Calculated properties

## sapphire (aluminum oxide), nearest-neighbor La_Al–Hf_Al pair, 0 charge state, S = 1/2, symmetry close to C3
HSE06 results
net unpaired spin on all aluminum atoms combined: 0.02 electrons
net unpaired spin on all hafnium atoms combined: 0.53 electrons
net unpaired spin on all lanthanum atoms combined: 0.14 electrons
net unpaired spin on all oxygen atoms combined: 0.30 electrons

## AlN (aluminum nitride), nearest-neighbor S_N–Ge_Al pair, +1 charge state, S = 1/2, symmetry close to Cs
DD-PBE0 on HSE06 geometries results
remark: this charge is never the stable one
net unpaired spin on all aluminum atoms combined: 0.17 electrons
net unpaired spin on all germanium atoms combined: 0.34 electrons
net unpaired spin on all nitrogen atoms combined: 0.49 electrons
net unpaired spin on all sulfur atoms combined: 0.00 electrons